{"formula": "glassy Si-Y-O-N (cation ratio Si:Y = 63:37, N/(N+O) = 0.32)", "xc": "r2SCAN+rVV10", "remark": "a learned potential made the glass", "mean Born effective charge of nitrogen [e]": -2.39, "mean Born effective charge of oxygen [e]": -2.04, "mean Born effective charge of silicon [e]": 3.19, "mean Born effective charge of yttrium [e]": 3.68}